1. TiPdAs in P-62m: DFT (r2SCAN) Ti 3d PDOS per atom integrated over occupied states 2.9, barycentre of the filled part of the Ti 3d band referenced to the Fermi energy -2.06 eV, Pd 4d PDOS per atom integrated over occupied states 9.1, barycentre of the filled part of the Pd 4d band referenced to the Fermi energy -4.11 eV, As 4s PDOS per atom integrated over occupied states 1.6, barycentre of the filled part of the As 4s band referenced to the Fermi energy -12.66 eV
2. NaTlUS<sub>3</sub> in P2<sub>1</sub>/m, #11: r2SCAN+rVV10 Tl 6s PDOS per atom integrated over occupied states 1.9, barycentre of the filled part of the Tl 6s band referenced to the Fermi energy -4.91 eV, Tl 6p PDOS per atom integrated over occupied states 1.0, U 6d PDOS per atom integrated over occupied states 2.4, U 5f PDOS per atom integrated over occupied states 2.9, barycentre of the filled part of the U 5f band referenced to the Fermi energy -1.23 eV
3. RbTl<sub>2</sub>NbBr<sub>8</sub> in P2/m, #10: r2SCAN+rVV10 Rb 4p PDOS per atom integrated over occupied states 6.0, centre of gravity of the occupied Rb 4p states with respect to the top of the valence band -10.18 eV, Tl 6s PDOS per atom integrated over occupied states 1.9, centre of gravity of the occupied Tl 6s states with respect to the top of the valence band -3.83 eV, Tl 6p PDOS per atom integrated over occupied states 0.9, Nb 4d PDOS per atom integrated over occupied states 3.6
4. CsCaSbI<sub>6</sub> in P312, #149: r2SCAN+rVV10 Cs 5p PDOS per atom integrated over occupied states 6.0, centre of gravity of the occupied Cs 5p states with respect to the top of the valence band -7.41 eV, Sb 5s PDOS per atom integrated over occupied states 2.0, centre of gravity of the occupied Sb 5s states with respect to the top of the valence band -7.86 eV, Sb 5p PDOS per atom integrated over occupied states 2.4, I 5p PDOS per atom integrated over occupied states 5.5
5. Ti3Pd4Al in Pmma: DFT (r2SCAN) Ti 3d PDOS per atom integrated over occupied states 2.8, barycentre of the filled part of the Ti 3d band referenced to the Fermi energy -2.03 eV, Pd 4d PDOS per atom integrated over occupied states 9.2, barycentre of the filled part of the Pd 4d band referenced to the Fermi energy -4.01 eV, Al 3p PDOS per atom integrated over occupied states 2.5, barycentre of the filled part of the Al 3p band referenced to the Fermi energy -3.45 eV
6. Ru4RhPt in C2/m: DFT (r2SCAN) Ru 4d PDOS per atom integrated over occupied states 7.1, barycentre of the filled part of the Ru 4d band referenced to the Fermi energy -3.07 eV, Rh 4d PDOS per atom integrated over occupied states 8.1, barycentre of the filled part of the Rh 4d band referenced to the Fermi energy -3.12 eV, Pt 5d PDOS per atom integrated over occupied states 8.8, barycentre of the filled part of the Pt 5d band referenced to the Fermi energy -4.28 eV
7. Sc<sub>3</sub>CoSn<sub>2</sub> in Pnma, #62: DFT (r2SCAN) Sc 3d PDOS per atom integrated over occupied states 1.9, barycentre of the filled part of the Sc 3d band referenced to the Fermi energy -1.70 eV, Co 3d PDOS per atom integrated over occupied states 7.9, barycentre of the filled part of the Co 3d band referenced to the Fermi energy -1.91 eV, Sn 5s PDOS per atom integrated over occupied states 1.4, barycentre of the filled part of the Sn 5s band referenced to the Fermi energy -7.85 eV
8. K3Zn(NO3)Cl4 in Pnma: DFT (r2SCAN) K 3p PDOS per atom integrated over occupied states 6.0, centre of gravity of the occupied K 3p states with respect to the top of the valence band -11.68 eV, Zn 3d PDOS per atom integrated over occupied states 10, centre of gravity of the occupied Zn 3d states with respect to the top of the valence band -5.29 eV, N 2p PDOS per atom integrated over occupied states 1.8, centre of gravity of the occupied N 2p states with respect to the top of the valence band -7.69 eV
9. TaW<sub>2</sub>Mo<sub>5</sub> in I4/mmm, #139: DFT (r2SCAN) Ta 5d PDOS per atom integrated over occupied states 3.9, barycentre of the filled part of the Ta 5d band referenced to the Fermi energy -2.69 eV, W 5d PDOS per atom integrated over occupied states 4.8, barycentre of the filled part of the W 5d band referenced to the Fermi energy -2.90 eV, Mo 4d PDOS per atom integrated over occupied states 5.2, barycentre of the filled part of the Mo 4d band referenced to the Fermi energy -2.79 eV
10. Er2Te4O11 in C2/c: DFT (r2SCAN) O 2p PDOS per atom integrated over occupied states 5.0, centre of gravity of the occupied O 2p states with respect to the top of the valence band -2.68 eV
11. InCr<sub>2</sub>VO<sub>6</sub> in R3, #146: r2SCAN+U V 3d PDOS per atom integrated over occupied states 3.1, centre of gravity of the occupied V 3d states with respect to the top of the valence band -2.07 eV, O 2p PDOS per atom integrated over occupied states 5.0, centre of gravity of the occupied O 2p states with respect to the top of the valence band -4.13 eV
12. Sr2In7Ge in P-4m2: DFT (r2SCAN) In 5s PDOS per atom integrated over occupied states 1.1, barycentre of the filled part of the In 5s band referenced to the Fermi energy -5.93 eV, In 5p PDOS per atom integrated over occupied states 2.3, barycentre of the filled part of the In 5p band referenced to the Fermi energy -3.12 eV, Ge 4s PDOS per atom integrated over occupied states 1.6, barycentre of the filled part of the Ge 4s band referenced to the Fermi energy -7.95 eV
13. Hf<sub>3</sub>Mn<sub>2</sub>Cu in P4/mmm, #123: DFT (r2SCAN) Hf 5d PDOS per atom integrated over occupied states 3.2, barycentre of the filled part of the Hf 5d band referenced to the Fermi energy -2.12 eV, Mn 3d PDOS per atom integrated over occupied states 5.6, barycentre of the filled part of the Mn 3d band referenced to the Fermi energy -2.56 eV, Cu 3d PDOS per atom integrated over occupied states 9.6, barycentre of the filled part of the Cu 3d band referenced to the Fermi energy -3.58 eV
14. BaCaAu<sub>2</sub>Al<sub>2</sub> in P-3m1, #164: DFT (r2SCAN) Ba 5p PDOS per atom integrated over occupied states 6.0, barycentre of the filled part of the Ba 5p band referenced to the Fermi energy -13.86 eV, Au 5d PDOS per atom integrated over occupied states 9.7, barycentre of the filled part of the Au 5d band referenced to the Fermi energy -4.86 eV, Al 3p PDOS per atom integrated over occupied states 2.7, barycentre of the filled part of the Al 3p band referenced to the Fermi energy -2.08 eV
15. YFeGe<sub>3</sub> in I4mm, #107: DFT (r2SCAN) Y 4d PDOS per atom integrated over occupied states 2.1, barycentre of the filled part of the Y 4d band referenced to the Fermi energy -3.01 eV, Fe 3d PDOS per atom integrated over occupied states 7.1, barycentre of the filled part of the Fe 3d band referenced to the Fermi energy -1.82 eV, Ge 4s PDOS per atom integrated over occupied states 1.4, barycentre of the filled part of the Ge 4s band referenced to the Fermi energy -8.66 eV
16. Ca<sub>5</sub>Si<sub>3</sub> in I4/mcm, #140: DFT (r2SCAN) Si 3p PDOS per atom integrated over occupied states 4.2, barycentre of the filled part of the Si 3p band referenced to the Fermi energy -1.39 eV